Simulation summary

[SCAN] PbBi2Se4, sheet, ε_yy = +3%, other strain components zero, y in-plane and ⊥ shortest lattice vector: electron affinity (EA) = 5.23 eV
[LDA] ScBCO, sheet (remark: doubtful): electron affinity (EA) = 4.76 eV
[HSE06@PBE] ordered SnS0.5Se0.5, sheet, ε_xx = +2.4%, other strain components zero, x ∥ shortest lattice vector: electron affinity (EA) = 3.38 eV
[r2SCAN] PtPdS4, sheet, +3% equibiaxial in-plane strain: electron affinity (EA) = 5.39 eV
[LDA] HfSnS4, sheet: electron affinity (EA) = 6.52 eV
[PBE+D3(BJ)] Sn2SSe3, sheet: electron affinity (EA) = 5.20 eV
[HSE06] ordered ZrS0.25Se1.75, sheet: electron affinity (EA) = 4.97 eV
[revPBE] BiNbS2Se2, sheet: electron affinity (EA) = 5.11 eV
[PBEsol] ZrS2 (zirconium disulphide), sheet, uniaxially strained in-plane by +4.8%, normal to a shortest lattice vector: electron affinity (EA) = 5.28 eV
[r2SCAN] MoTe2 (molybdenum(IV) telluride), sheet, +0.5% equibiaxial in-plane strain: electron affinity (EA) = 4.01 eV
[PBEsol] CdI2 (cadmium diiodide), sheet: electron affinity (EA) = 3.84 eV
[PW91] Ga2SeS, sheet, +2% uniaxial strain along a shortest lattice vector (remark: doubtful): electron affinity (EA) = 4.11 eV